bare Cu(111) slab, diethyl disulfide adsorbed, 10 Pa gas pressure, 0.88 nm² cell by transition-state theory on optB88-vdW//r2SCAN+rVV10 (remark: not checked against measurements; crowded by its periodic images) → log10 of the equilibrium fractional coverage by the intact molecule at 250 °C, ignoring reactions -2.2
Si-I, substitutional gold (Au(Si)), N↑ − N↓ equivalent to 1 μB at q = 0 and 0 μB at q = -1 by DD-r2SCAN (remark: the spin is unsure; such values missed their lab check) → photon energy of vertical emission on electron capture at charge 0, if radiative 0.41 eV, vertical absorption energy for exciting an electron from the defect at charge -1 to the conduction band 0.65 eV, vertical emission energy for recombination of a valence band hole with the defect in charge state -1 0.50 eV, optical ionization energy (vertical) for hole detrapping from charge 0 0.74 eV
Ir (#225), biaxial tension, εxx = εyy, σzz = 0, z ⊥ (110) by RPBE (remark: past the first instability in r2SCAN) → average in-plane true stress at 8% biaxial strain 37.5 GPa, average in-plane true stress at 10% biaxial strain 41.5 GPa, average in-plane true stress at 12% biaxial strain 43.8 GPa, average in-plane true stress at 14% biaxial strain 44.6 GPa, average in-plane true stress at 16% biaxial strain 44.0 GPa, average in-plane true stress at 18% biaxial strain 42.4 GPa
P42/nmc tetragonal ZrO2:N (3.12% of anion sites) with charge-compensating V_O (1.56% of O sites), lattice-matched to the (001) plane of the polar phase at +2% biaxial strain, in its own lowest-energy orientation, Zr32O61N2 supercell by LDA (remark: the same calculation in r2SCAN+rVV10 missed its lab check; the tetragonal cell is distorted, and is tetragonal only on average) → mean strain-clamped static permittivity, electronic plus ionic 18.7, strain-clamped static relative permittivity normal to the film, fourfold axis perpendicular to the film normal 20.2, lowest principal static κ at fixed strain 15.4, middle eigenvalue of the static dielectric tensor at fixed strain 20.0, greatest principal value of the static relative permittivity tensor at zero strain change 20.7
gaseous GeMe2(NH2)⁺, singlet, cation of: amidodimethylgermanium by ωB97X-D3(BJ) → net Hirshfeld charge on the Ge atom 0.70 e, net Hirshfeld charge of each methyl (CH3) ligand 0.11 e, Hirshfeld charge of the amido ligand 0.09 e
SiHN(CH3)2* → N(CH3)2* + SiH* on Si-terminated tetragonal WSi2(112) by rev-vdW-DF2 (remark: this method missed its lab check; the surface itself rearranges) → transition-state energy relative to the adsorbed reactant 0.07 eV
LuPtAs (lutetium platinum arsenide) (#194), at the r2SCAN equilibrium geometry by r2SCAN + SOC + Boltzmann transport with a constant mean free path (remark: not checked against measurements) → orbital MR (B ⊥ I, Bλ = 100 T nm, three-axis average) 0.56 %, orbital MR (B ⊥ I, Bλ = 1000 T nm, three-axis average) 19 %, ordinary (orbital) longitudinal magnetoresistance averaged over three axes at a field–mean-free-path product of 100 T nm 0.18 %, ordinary (orbital) longitudinal magnetoresistance averaged over three axes at a field–mean-free-path product of 1000 T nm 4.8 %
wet-etch step in which aqueous OH⁻ breaks the Si-C bond of the SiCN cluster model Si(NH2)3-CH2SiH3, 3 extra explicit H2O, [etchant] = 1 M, associative pathway by LC-ωPBE-D3(BJ)/SMD//B3LYP-D4 (remark: this method missed its lab check) → reactant-complex free energy at 25 °C, referenced to the free reactants 28.6 kJ mol⁻¹, G_rel of the 1st TS (forming Si–O bond, 25 °C, zero at separated reactants) 73.4 kJ mol⁻¹, relative Gibbs energy of the intermediate adduct (25 °C, separated reactants taken as zero) 56.4 kJ mol⁻¹, G(TS2) − ΣG(isolated reactants) for Si–C bond breaking with H transfer at 25 °C 120.1 kJ mol⁻¹, G(product complex) − G(separated reactants) at 25 °C -70.1 kJ mol⁻¹
amorphous mixed oxide of indium, gallium and zinc in the atomic proportions 3:2:1, O atom (bonded to 1 In, 1 Ga and 1 Zn at 1.83 to 2.22 Å), defect-free, melt-quenched sample 1 by r2SCAN with semicore states (remark: such values missed their lab check; a learned potential made the glass) → electric quadrupole coupling constant C_Q of the O-17 nucleus 5.62 MHz
Ag-substituted IrSi(011) (Si-terminated, one Si → Ag, site depth 4.5 Å), shortest axis b, longest axis c by rev-vdW-DF2 (remark: a whole plane shifted sideways, so it may depend on the slab's size) → Ag z-coordinate relative to the top atoms of the clean slab (positive towards vacuum) -4.45 angstrom, off-centre displacement of the silver atom 0.44 angstrom, Ag–Ir nearest-neighbour distance 2.62 angstrom, Ag–Si nearest-neighbour distance 2.81 angstrom, Bader charge of the silver atom 0.04 e, maximum host-atom displacement Δr_max 0.64 angstrom
cubic Y2O3 (#206), oxygen self-interstitial (O(i)), charge -1, spin 1/2, about C1 symmetry, nucleus: Y with 7 O at 2.29 to 2.40 Å, 2.36 Å from the atom with the most spin by r2SCAN on HSE06 geometries (remark: this charge is never the stable one; the isotropic part lacks core polarization) → ⁸⁹Y Fermi contact coupling a_iso 3.34 MHz, axial component b of the ⁸⁹Y hyperfine tensor (where A∥ = a + 2b) -0.34 MHz
single Br-for-Nb substitution 3.3 Å under the terminating Si plane of NbSi2(10-12), Br moves off-site on relaxation by rev-vdW-DF2 (remark: a host atom moved far off its site; metastable, as a structure with a displaced host atom lies over 1 eV lower) → Br z-coordinate relative to the top atoms of the clean slab (positive towards vacuum) -2.50 angstrom, off-centre displacement of the bromine atom 1.06 angstrom, Br–Si nearest-neighbour distance 2.59 angstrom, Br–Nb nearest-neighbour distance 2.74 angstrom, Bader charge of the bromine atom -0.57 e, maximum host-atom displacement Δr_max 1.44 angstrom
beta-Si3N4 (#176), magnesium-vacancy pair (Mg(Si)–V(N)), charge 0, spin 1/2, on the N site with 3 Si at a mean 1.73 Å, about Cs symmetry, nucleus: N with 3 Si at 1.69 to 1.77 Å, 4.64 Å from the atom with the most spin by HSE06 (remark: this charge is never the stable one) → ¹⁴N HFC principal value Aii (lowest in magnitude) 12.2 MHz, ¹⁴N HFC principal value Aii (second largest in magnitude) 12.4 MHz, ¹⁴N HFC tensor principal value of greatest magnitude 19.8 MHz, core contribution to A_iso(¹⁴N) -2.22 MHz
Pca2_1 ZrO2 (001) slab in vacuum (3 cation layers), P along c, adsorption of 1 OH⁻ on the P+ surface and 1 H⁺ on the P− surface per 27 Å² by r2SCAN+rVV10 (remark: not checked against measurements) → interlayer separation Δz between cation planes 1 and 2 (plane 1 at the positive polar surface) 2.460 angstrom, interlayer separation Δz between cation planes 2 and 3 (plane 1 at the positive polar surface) 2.487 angstrom
amorphous InGaZnO4, Ga atom (bonded to 4 O; 3.29 Å from the defect) at an O vacancy holding one H (charge -1; as H on metal; the missing O was bonded to 1 In, 1 Ga and 1 Zn; nearest metals In at 1.6 Å, Ga at 1.7 Å, Zn at 2.5 Å, Zn at 2.7 Å and Ga at 3.7 Å) by HSE06 on r2SCAN geometries (remark: such values missed their lab check; a learned potential made the glass; metals trap two of the electrons, and in HSE06 such forms are almost never as stable as charge +1) → ⁷¹Ga quadrupole coupling C_Q (eQV_zz/h) 9.4 MHz
gaseous IrOCl4⁻, triplet, anion of: tetrachlorooxoiridium by r2SCAN-D4//ωB97X-D3(BJ) (remark: the singlet is spin-contaminated, so the true gap is probably about twice this) → singlet–triplet electronic energy gap (ES − ET) 0.27 eV
Mo (#229), tensile axis [111], superimposed isotropic tension held at 2 GPa, remaining stresses relaxed, with the hydrostatically expanded crystal as the stress and strain reference by r2SCAN → ε_trans along [1-10] at ε_axial = +15% -4.3 %, ε_trans along [1-10] at ε_axial = +17.5% -4.8 %, ε_trans along [1-10] at ε_axial = +20% -5.4 %
dissociation of gaseous Cr(CO)5 into Cr(CO)4 and CO by r2SCAN-D4//ωB97X-D3(BJ) (remark: not checked against measurements) → D_0 1.86 eV
clean α-Al2O3(0001) surface, Cl atom (bonded to Ti) of intact adsorbed TiCl4, at a coverage of 0.73/nm² by PBEsol ΔSCF on r2SCAN+rVV10 geometries (remark: its lab check passed, but had no case like this; partly dissociated, with a bond stretched by over 18%) → Cl 2p3/2 BE (vs. E_vac of the adsorbate-free surface, one-point calibration to experiment) 203.41 eV
third transition state of OH⁻ attack on the silicon nitride model cluster Si(NH2)2(OH)-NH2 in aqueous solution (Si–N cleavage pathway), 3 further explicit waters, etchant at 1 mol/L, associative path; at this point: Si-N breaks by ωB97M-V/SMD//B3LYP-D4 → Wiberg bond order (WBO) of the silicon–nitrogen bond to the leaving group 0.20, IAO-derived charge of the silicon center 1.79 e, IAO charge q(N) of the leaving atom -0.81 e
the reaction CH3CHNHCH3* → CH3CNHCH3* + H* on Ru(10-15) by optB88-vdW//rev-vdW-DF2 (remark: the same calculation in rev-vdW-DF2 missed its lab check) → transition-state energy relative to the adsorbed reactant 0.63 eV
amorphous In-Ga-Zn oxide (In:Ga:Zn = 3:1:2), O atom (bonded to 1 In, 2 Ga and 1 Zn at 1.99 to 2.25 Å), defect-free, quenched sample 7 by r2SCAN with semicore states (remark: such values missed their lab check; a learned potential made the glass; the sign means little, as η is near 1) → electric quadrupole coupling constant C_Q of the O-17 nucleus -3.20 MHz
amorphous SiO2 with 4.1 OH per nm², reaction O-H* + MoCl5 → O-MoCl4* + HCl at a full inhibitor layer of bis(dimethylamino)dimethylsilane (bound by SiMe2(NMe2)2 + H* → SiC4H12N* + C2H7N; 2.1 per nm²), 1.45 nm² cell by HSE06-D3(BJ)//r2SCAN+rVV10 (remark: not checked against measurements; its electronic state is in doubt; one patch of a glass that a learned potential made; the slab has a lower form) → TS energy relative to separated reactants 0.37 eV, Ea from the adsorbed state 1.30 eV, ΔE‡ shift of the TS level by the inhibitor (inhibited − uninhibited, best site on each) 0.87 eV, energy of the adsorbed products relative to the separated reactants 0.29 eV
Mo(N(CH3)2)3 adsorbed on Si-terminated tetragonal MoSi2(112) precovered with 14.5 Si per nm², lateral cell area: 1.65 nm² by rev-vdW-DF2 (remark: this method missed its lab check on clean surfaces; the surface itself rearranges; an adsorbed state may be short-lived; the search may have missed a lower arrangement of the layer) → reaction energy to form it from solid molybdenum and gaseous CH4, NH3 and H2 4.98 eV, change in adsorbate binding energy from the clean surface (positive = weakened, negative = strengthened) 1.97 eV
T-phase (P42/nmc) HfO2 (112) film with 8 layers of metal ions and vacuum on both sides, Miller indices referred to a 3.6 × 3.6 × 5.2 Å cell, clean surface by r2SCAN+rVV10 (remark: not checked against measurements; it may have no barrier to the lower form; only metastable) → ⟨d_bond⟩ in cation layer 7 from the higher-E_vac face 2.131 angstrom, ⟨d_bond⟩ in cation layer 8 from the higher-E_vac face 2.075 angstrom
H2S on the bare AlN(10-10) surface, coverage 1.08 per nm², reacted: split into SH (on Al) and H (on N), 1 S-H bond opened by r2SCAN+rVV10 → E_ads,nl (nonlocal dispersion part of the adsorption energy) -0.15 eV
α-Ga2O3 (#167), molybdenum at the gallium position (Mo(Ga)), direction-averaged, q = +3, n_def = 1e20 cm⁻³, carrier-phonon scattering not included by HSE06 (partly with r2SCAN force constants) + T-matrix and Boltzmann transport (remark: the same calculation in r2SCAN missed its lab check on dopants that give free carriers; the change in the bonds probably reaches beyond the atoms calculated) → lattice thermal conductivity κL at 300 K in the mass-only approximation for defect scattering 14.5 W m⁻¹ K⁻¹
the gas-phase dissociative ionization e⁻ + CClBr2I → CBr2I + Cl⁺ + 2 e⁻ by CCSD(T)//ωB97X-D3(BJ) → thermochemical onset at 0 K 15.75 eV
P21/c monoclinic phase of Hf0.5Zr0.5O2 with Mg dopants at 6.25% of cation sites and charge-neutralizing O vacancies at 3.12% of sites, relaxed lattice parameters and positions (zero stress), one Hf15Zr15Mg2O62 SQS, no configurational averaging by LDA (remark: not checked against measurements) → calculated bandgap (counting any defect levels) 3.62 eV
In2O3 (Ia-3) with Zr on 3.12% of the In sites (9.5×10²⁰ cm⁻³), periodic array of neutral dopants, site beside 6 O, at the undoped r2SCAN lattice, site symmetry 2, no spin-orbit coupling by TASK on r2SCAN geometries (remark: not checked against measurements; another form is close in energy, and other methods may prefer it) → doping-induced valence band edge shift (aligned at the host cores) -0.056 eV, spectral weight retained by the valence band edge 94 %, VBM weight on Zr 0.0 %, ΔE_CBM (doped minus undoped, host cores aligned) 0.013 eV, spectral weight PKm(k) of the conduction band edge state 98 %, proportion of the CBM wavefunction residing on Zr 0.5 %
CH3CHNCH3 adsorbed on Al/Ir-terminated IrAl(110) by r2SCAN+rVV10//rev-vdW-DF2 (remark: the same calculation in rev-vdW-DF2 missed its lab check) → adsorption energy ΔE_ads (exothermic negative) -1.67 eV, formation energy relative to CH4(g), NH3(g) and H2(g) 2.23 eV
clean (10-10)-oriented slab of wurtzite ZnO, reaction ZnCl2* + THF(g) → ZnCl2(THF)* at a top Zn atom (originally bonded to 3 O), A = 1.34 nm² per surface cell by ωB97M-V//r2SCAN+rVV10 (remark: not checked against measurements; a state may be metastable) → reaction energy ΔE for taking up the ligand -1.02 eV